DFT results

* (110) surface of molybdenum with a 2×1 superstructure of oxygen in threefold hollows at half-monolayer coverage, Cl atom (bonded to 3 Mo of the surface) of reacted ClF3 (split into Cl (on Mo) and 3 × F (on Mo)), coverage 0.89 per nm²: r2SCAN+rVV10 (remark: other products may be lower) shortest Cl–Mo bond length to the surface 2.47 Å, longest Cl–Mo bond length to the surface 2.69 Å, height h above the top non-H atom of the adsorbate-free slab 0.9 Å